Calculated properties

Within r2SCAN meta-GGA, Ca₂Pt₃Si₅ in Ibam, No. 72 is found to have a nearest neighbours (Pt–Si) of 2.38 Å and a nearest neighbours (Ca–Si) of 3.01 Å. Within r²SCAN+rVV10, C₉H₁₁Br₂NO₅ in P1̄, No. 2 is found to have an electrons per atom (filled shells, N 2p) of 1.9, a band centre from the valence band top (filled shells, N 2p) of -7.55 eV, an electrons per atom (filled shells, Br 4p) of 5.0 and a band centre from the valence band top (filled shells, Br 4p) of -1.39 eV. Within r²SCAN+rVV10, CsPdNpTe3 in P21/m is found to have a states at the Fermi level of 0.29 per eV per atom. Within r²SCAN+rVV10, C₁₈H₂₆Cl₂N₂ in P1̄, No. 2 is found to have an electron mass (at 17° from b) of 4.2 m_e and an electron mass (at 19° from the normal to the bc plane) of 10 m_e. Within r²SCAN shifted to the HSE06 gap, Ba₆Ti₅OS₁₅ in C222₁, No. 20 is found to have a refractive index at long wavelengths of 2.77, an electronic permittivity of 7.68, a refractive index at 589 nm of 3.36, a birefringence at long wavelengths of 0.136, a birefringence at 589 nm of 0.398 and an onset of direct absorption at 1 per μm of 1.57 eV. Within r²SCAN+U, NiMoF6 in R-3 is found to have an effective density of valence states at 300 K of 1.7e+21 per cm³, a distance to the next valence band of its spin of 0.00 eV and a distance to the valence top of the other spin of 1.74 eV. VIrGa in Cmcm, No. 63 was studied in r2SCAN meta-GGA (remark: With all its spins parallel, the crystal lies 33 meV per spin above this order in r2SCAN, which is far less than in the model. So its spins don't follow the model, and none of these values can be relied on), where its mean spins with what they induce (V) equals 1.14 μB. Sc₂Ni₃RhSi₄ in P4̄m2, No. 115 was studied in r2SCAN meta-GGA, where its states at the Fermi level per eV per atom of its element (Sc 3d) equals 0.64, its states at the Fermi level per eV per atom of its element (Ni 3d) equals 0.30, its states at the Fermi level per eV per atom of its element (Rh 4d) equals 0.41 and its states at the Fermi level per eV per atom of its element (Si 3p) equals 0.24. Zr₂Fe₃Sn in P6₃/mmc, No. 194 was studied in r2SCAN meta-GGA, where its resistivity times mean free path along worst axis equals 23.6 ×10⁻¹⁶ Ω m² and its spin polarisation of current equals 18 %. Within r2SCAN meta-GGA, MoMnPt₂ in P4/mmm, No. 123 is found to have a bulk modulus of 221 GPa. Ti₂Co₂Au in P4/mbm, No. 127 was studied in r2SCAN meta-GGA, where its log moment slope with log volume equals 6.48 and its hydrostatic bulk modulus equals 161 GPa. CsLi2SeBr in I4mm was studied in r²SCAN+rVV10 shifted to the HSE06 gap, where its refractive index at long wavelengths equals 1.88, its electronic permittivity equals 3.54, its refractive index at 589 nm equals 1.94, its birefringence at long wavelengths equals 0.006, its birefringence at 589 nm equals 0.010 and its Abbe number equals 23. Y₅HfRh₆ in Immm, No. 71 was studied in r2SCAN meta-GGA, where its volume equals 19.5 Å³/atom. Within r²SCAN+rVV10, HgTc₂O₈ in P3̄m1, No. 164 is found to have a formation energy of -1.27 eV/atom. Within r²SCAN+rVV10, C18H20N2NiO4 in P-1 is found to have an energy above hull of 210 meV/atom, a cohesive energy of 4.88 eV/atom and a density of 1.69 g/cm³. CsV3O(PO4)(P2O7)2 in Cm was studied in r²SCAN+U shifted to the HSE06 gap, where its refractive index at 589 nm (at 36° from a) equals 1.90, its refractive index at 589 nm (at 51° from c) equals 1.93 and its refractive index at 589 nm (along b) equals 1.98. Within r2SCAN meta-GGA, V₂MnGa in Immm, No. 71 is found to have a volume of 13.8 Å³/atom. VPdAu₆ in P4/mmm, No. 123 was studied in r2SCAN meta-GGA, where its nearest neighbours (V–Au) equals 2.83 Å, its nearest neighbours (Au–Au) equals 2.86 Å and its nearest neighbours (Pd–Au) equals 2.88 Å. Within r²SCAN+rVV10, NpHf₂Se₆ in C2/m, No. 12 is found to have a field gradient Vzz (Hf) of -5.61 ×10²¹ V/m², a field gradient's asymmetry (Hf) of 0.12, a quadrupole coupling size (Hf) of 457 MHz and a highest NQR line (Hf) of 97.9 MHz. BaRu₂Xe₅F₂₂ in Fmmm, No. 69 was studied in r2SCAN meta-GGA, where its mean spins with what they induce (Ru) equals 3 μB. Within r2SCAN meta-GGA, MoAs in P6̄m2, No. 187 is found to have an interband ε2 (0.5 eV) of 4.2, an interband ε2 (0.75 eV) of 9.7, an interband ε2 (1 eV) of 9.7, an interband ε2 (1.25 eV) of 10, an interband ε2 (1.5 eV) of 13 and an interband ε2 (2 eV) of 16. Within HSE06 hybrid DFT, K₂RuBr₄Cl₂ in C2/m, No. 12 is found to have a theoretical least direct gap of 1.80 eV. Within r2SCAN meta-GGA, ScMgCu₄Zn₂ in P4/mmm, No. 123 is found to have a states at the Fermi level per eV per atom of its element (Sc 3d) of 1.09, a states at the Fermi level per eV per atom of its element (Cu 3d) of 0.091 and a states at the Fermi level per eV per atom of its element (Zn 3d) of 0.007. Within r²SCAN+U, Be₃Mn₄Si₃O₁₂Te in P4̄3n, No. 218 is found to have an electron effective mass of 0.42 m_e.